Computed values

monoclinic ordered W0.25Mo1.75N3 (C2, no. 5) / r²SCAN / calculated band gap: 0.00 eV
rhombohedral Au3K3As2 (R-3m, no. 166) / HSE / calculated band gap: 1.39 eV
orthorhombic SnLaKH (Cmcm, no. 63) / r²SCAN / calculated band gap: 0.00 eV
monoclinic Rh3Te8 (P2/m, no. 10) / GGA-PBEsol / calculated band gap: 0.00 eV